First-principles data

At the r²SCAN+rVV10 level, a vacuum-separated ZrO2 (001) slab containing 5 cation planes and constructed from the antipolar orthorhombic structure (space group Pbca) (indexed with a = 10.1 Å, b = 5.3 Å, c = 5.1 Å, no adsorbates) (remark: not checked against measurements; the k-mesh can miss a band edge) shows an electron affinity (from the bulk band edge, mean of both faces) of 2.89 eV.
According to binary-encounter-Bethe (BEB) theory on Hartree-Fock orbitals with an ωB97M-V threshold, gaseous ZrCl(NMe2) (name: chloro(dimethylamido)zirconium) (remark: not checked against measurements; Hartree-Fock's electronic state may differ from DFT's; a ground state's spin is unsure) has a peak total electron-impact ionization cross section of 15.9 Å² and an electron energy at the peak of the ionization cross section of 70 eV.
At the r²SCAN-D4/SMD//B3LYP-D4 level, Sn-N scission by HCl at an oxidized Sn nitride surface (aqueous, cluster model Sn(OH)3-NHSn(OH)3) (with 3 extra waters treated explicitly, 1 mol L⁻¹ preassembled etchant, metal first coordinates the incoming group) (remark: this method missed its lab check; the metal has fewer neighbors than in many solids, so may react far more easily than its film; the metal may hold too few waters; ωB97M-V's barriers on metals are below measured ones; forms with a further bridge, which can be much lower, were left out) shows a Gibbs energy barrier at 25 °C (largest rise from the reactants or any minimum reached first) of 54.8 kJ/mol and a log10 of the Eyring rate per bond in s⁻¹ (25 °C, 1 mol/L of preassociated etchant) of 3.2.
According to B3LYP-D4/C-PCM, the aqueous oxidation of the Si-H bond of Si(NH2)3-H (a cluster model of hydrogen-rich nitride or polysilazane) by peracetic acid (explicit solvation by 3 extra waters, 1 molar etchant, oxidation in more than one elementary step) (remark: this method missed its lab check; probably overstates the barrier, as another protonated group would leave first) has a Gibbs energy rise at 25 °C (between the two points that set ωB97M-V's barrier) of 30.7 kJ/mol.
At the DFT (PBEsol) level, t-phase HfO2 (P42/nmc) with 3.12% Mg (cation-site basis) and 1.56% compensating O vacancies (O-site basis) (epitaxially strained to the (001) plane of the polar phase at +1% biaxial strain, in its own lowest-energy orientation, single Hf31MgO63 SQS) (remark: not checked against measurements; the tetragonal cell is distorted, and is tetragonal only on average) shows a shortest edge of the pseudocubic cell of 5.037 Å, a middle edge of the pseudocubic cell of 5.066 Å and a longest edge of the pseudocubic cell of 5.273 Å.
According to ωB97M-V/C-PCM//B3LYP-D4 with no outer waters, the aqueous equilibrium [MoO2(OH)2(H2O)] + C2H5NO2 ⇌ [MoO2(C2H4NO2)(OH)(H2O)] + H2O (ligand, in any protonation state: glycinate) (remark: not checked against measurements, and ωB97M-V/SMD's mean absolute error on binding constants is 8.1 log units) has a log10 of the equilibrium constant at 25 °C of 6.7.
According to r²SCAN on HSE06 geometries, a H(i)-H(i) pair in rutile (titanium dioxide) (charge +1, spin 1/2, about C1 symmetry, nucleus: Ti with 6 O at 1.87 to 2.03 Å, 2.87 Å from the atom with the most spin) (remark: this charge is never the stable one) has a net spin on the atom (in its Voronoi cell) of 0.108 electrons.
At the B2GP-PLYP-D3(BJ)//ωB97X-D3(BJ) level, the gas-phase dissociation SiCl3(NiPr2) → SiCl3 + NiPr2 (remark: not checked against measurements) shows a bond dissociation energy at 0 K of 4.13 eV.
According to ωB97M-V without VV10//ωB97X-D3(BJ), gaseous W(C2Me2)(CO)4 (name: (2-butyne)tetracarbonyltungsten) has a dipole moment of 3.53 D.
At the hybrid DFT (HSE06) level, a F(O)-H(i) pair in α-quartz silica [P3_221] (most stable configuration of each charge state) (remark: the pair may not be bound; energies and stresses disagree on it; not checked against measurements) shows a relaxation volume (charge -2, Fermi level at the valence band top) of 15.4 Å³ and a relaxation volume (charge -2, Fermi level at the conduction band bottom) of -18.2 Å³.
At the r²SCAN+rVV10 level, monolayer SnSe2 on a polar monolayer of CuInP2Se6 (√3×√3 on 1×1 cells, rotated by 30°, the polar layer strained to fit, the polar layer's dipole towards SnSe2, which lies on its side with the Cu) (remark: not checked against measurements) shows a valence band maximum relative to the vacuum above (at K in the supercell's folded zone) of -5.947 eV, a share of the valence band maximum on layer 1 from the bottom of 99 %, a share of the valence band maximum on layer 2 from the bottom of 1 %, a conduction band minimum relative to the vacuum above (at M in the supercell's folded zone) of -5.198 eV, a share of the conduction band minimum on layer 1 from the bottom of 6 % and a share of the conduction band minimum on layer 2 from the bottom of 94 %.
According to optB88-vdW//rev-vdW-DF2, the reaction Co(EtCp)* → Co* + (EtCp)* on Si-terminated CoSi2(111) (remark: the same calculation in rev-vdW-DF2 missed its lab check; no saddle was found on the path) has an energy of the proposed path's top above the adsorbed reactant of 1.39 eV.
According to HSE06 on r²SCAN geometries, an In atom (bonded to 5 O; 3.88 Å from the defect) at an O vacancy (charge +2; the missing O was bonded to 1 In, 1 Ga and 2 Zn; nearest metals Zn at 1.9 Å, In at 2.4 Å, Zn at 2.8 Å, Ga at 2.8 Å and Ga at 3.6 Å) in a-InGaZnO (In:Ga:Zn = 2:1:1) (remark: such values missed their lab check, which had only other elements; a learned potential made the glass; includes a lasting rearrangement of the glass) has a quadrupole coupling C_Q of ¹¹⁵In of -286 MHz.
At the DFT (PBEsol) level, zb-Al0.75Sc0.25N:Y with Y on 12.5% of cation sites (stress-free, Al30Sc12Y6N48 SQS supercell, one configuration) (remark: not checked against measurements) shows a lattice constant a of 4.595 Å.
According to RPBE ΔSCF on r²SCAN+rVV10 geometries, a Cl atom (bonded to Mo) of intact adsorbed MoOCl4 on pristine NiAl (110) facet (adsorbed at an areal density of 1.08/nm²) (remark: not checked against measurements; may be in another magnetic state; at best metastable, as a reacted form is lower; a charge-transfer final state, so the main line may lie higher) has a core-level Cl 2p3/2 binding-energy shift (relative to Cl bonded to Mo in gaseous MoOCl4, after adding the adsorbate-free surface's work function) of -3.44 eV.
According to B3LYP-D4/C-PCM with no outer waters, the MoO3(C2H3O2)2(H2O)²⁻ ion in water solution (distorted octahedral, singlet, ligand bound by 2 carboxyl O; ligand, in any protonation state: acetate) has a O-H bond length of the most positive H of 1.000 Å, a zero-point energy of 356.3 kJ/mol and a coordination number of Mo of 6.
At the ωB97M-V//ωB97X-D3(BJ) level, the gas-phase dissociative ionization e⁻ + 4-MeOC6H4NH2 → C7H8NO (SMILES COc1ccc([NH])cc1) + H⁺ + 2 e⁻ (parent molecule: 4-methoxyaniline) shows a thermochemical threshold energy at 0 K of 17.18 eV.
According to optB88-vdW//rev-vdW-DF2, *AlClI2 → *AlI2 + *Cl on Al3Ti(110) (Al-terminated) (remark: this method puts whole depositions too far uphill) has a reaction energy (each species adsorbed separately) of 0.12 eV.
According to ωB97M-V//ωB97X-D3(BJ), the gas-phase ion-pair formation e⁻ + InCl(NMe2) → In(NMe2)⁺ + Cl⁻ + e⁻ (remark: not checked against measurements) has a thermochemical threshold energy at 0 K of 5.73 eV.
According to hybrid DFT (HSE06), an As(N)-V(Ga) pair in alpha-gallium nitride (charge -2, spin 1/2, about Cs symmetry, nucleus: Ga with 4 N at 1.87 to 2.00 Å, 3.93 Å from the atom with the most spin, mean of 2 alike) (remark: the isotropic part lacks core polarization) has an isotropic ⁶⁹Ga hyperfine coupling a of -16.5 MHz and an axial ⁶⁹Ga hyperfine coupling b (A∥ = a + 2b) of 1.12 MHz.
At the G₀W₀@r²SCAN + r²SCAN relaxation energies level, C(i) in diamond cubic silicon [Fd-3m] (remark: a lower state may be missing; not converged with the cell's size; not checked against measurements) shows a transition level above valence band (+1/0) of 0.55 eV. When Si (Fd-3m) is measured, the defect level above the valence band is 0.27 eV (for C, interstitial C, donor).
According to DD-RSH-CAM, Fe(i) in zinc blende aluminum phosphide (remark: a lower state may be missing; this method missed its lab check on levels) has a zero phonon line (hole capture at charge +1) of 1.46 eV, a relaxation energy (hole capture at charge +1) of 0.25 eV, a mean phonon energy (hole capture at charge +1) of 43 meV, a lower bound on the Huang Rhys factor (hole capture at charge +1) of 5.8, a classical barrier to nonradiative capture (hole capture at charge +1) of 1.47 eV and an emission peak if radiative (hole capture at charge +1) of 1.21 eV.
At the hybrid DFT (HSE06) level, an O atom (bonded to 3 Al at 1.78 to 1.93 Å; 3.0 Å from the defect's centre; 5.3 Å into the amorphous Al2O3 from the interface at the Ga face (0001) of Al0.25Ga0.75N) at an O vacancy (charge +1; spin moment 1 μB; 4.8 Å into the amorphous Al2O3 from the interface at the Ga face (0001) of Al0.25Ga0.75N) in a stack of (0001) Al0.25Ga0.75N capped with Al2O3 (remark: one small model of the interface; the glass has partly ordered; atoms move off their sites) shows an intrinsic-atomic-orbital (IAO) charge of O (ground state) of -0.87 e.
At the HSE06 on r²SCAN+rVV10 geometries level, Ti-substituted Pca2₁ Hf0.5Zr0.5O2, 6.25% of cation sites ((001) film with εxx = εyy = -2% in the film plane, one Hf15Zr15Ti2O64 SQS supercell, homogeneous reversal, former spacer layers carrying the polarization afterwards and former polar layers acting as spacers) (remark: not checked against measurements) shows a switching barrier of 62.7 meV per formula unit.
At the rev-vdW-DF2 level, BH3* + Cl* → BH2* + HCl* on Rh(111) (6.0 Cl/nm² precoverage) (cell cross-section 1.01 nm^2) (remark: not checked against measurements) shows a reaction energy (each species adsorbed separately) of 0.31 eV.
According to HSE06 on r²SCAN geometries, the Ia-3 phase of In2O3 with aluminum incorporated at 3.12% of its indium sites (9.5×10²⁰ dopants per cm³) (r2SCAN cell dimensions of the dopant-free crystal, periodic neutral dopants on 6-coordinate sites with O ligands, local point group -3, spin-orbit effects excluded) (remark: not checked against measurements; another form is close in energy, and other methods may prefer it) has a number of free carriers per dopant in the host's bands of 0.00 and a calculated gap between the doped cell's filled and empty bands (at the sampled k-points) of 2.564 eV.
According to DFT (r2SCAN), Ru_Al at the Σ3 (111)[1-10] STGB in CsCl-type RuAl (substituting on the most compressed Al site, one antisite atom per 0.62 nm²) (remark: not checked against measurements) has a segregation energy from a substitutional site in bulk RuAl (negative if bound) of 0.09 eV.
At the r²SCAN ΔSCF level, an In atom (neighbours O at 2.10, 2.10, 2.12, 2.17 and 2.21 Å; nearest metal In at 3.17 Å; 2.52 Å from the defect) at an O vacancy (charge +2; the missing O was bonded to 3 In and 1 Ga; nearest metals Ga at 1.9 Å, In at 2.3 Å, In at 2.5 Å, In at 2.5 Å and In at 3.4 Å) in amorphous In-Ga-O with In:Ga = 3:1 (remark: not checked against measurements; a learned potential made the glass; includes a lasting rearrangement of the glass; without the cell's charged background, about 0.2 eV higher per unit of positive charge) shows a core-level In 3d binding-energy shift (relative to its element's mean in the defect-free film) of 0.15 eV.
According to harmonic transition-state theory on rev-vdW-DF2, the reaction CH3C(CH)(CH3)N* → CH3C(CH)CH3* + N* on Si-terminated hexagonal MoSi2(10-11) (remark: this method missed its lab check on barriers) has a log10 of the forward rate constant in s⁻¹ (200 °C) of 4.7, a log10 of the forward rate constant in s⁻¹ (300 °C) of 6.3, a log10 of the forward rate constant in s⁻¹ (400 °C) of 7.4 and a log10 of the backward rate constant in s⁻¹ (300 °C, per site at unit coverages) of 8.6.
According to r²SCAN+rVV10, one Pd atom on free-standing pristine graphene (where it lands) has a Bader charge of Pd of 0.19 e, a Hirshfeld moment of Pd of 0.00 μB, a net spin moment of 0 μB and a shortest Pd-C distance of 2.16 Å.
At the DFT (r2SCAN) level, Si3Ge (P-4m2) with Al on 0.694% of the Si sites (2.5×10²⁰ cm⁻³) (ordered alloy, periodic array of neutral dopants, site beside 2 Si and 2 Ge, at the undoped r2SCAN lattice, site symmetry mm2) (remark: the same calculation in HSE06 missed its lab check; another form is close in energy, and other methods may prefer it) shows a change from spin-orbit coupling in the optical effective mass (undoped host with as many holes in rigid bands) of 11 %.
At the hybrid DFT (HSE06) level, AuGaHf [P-6m2] (r2SCAN-relaxed structure) shows a mean Fermi velocity of 5.02 ×10⁵ m/s.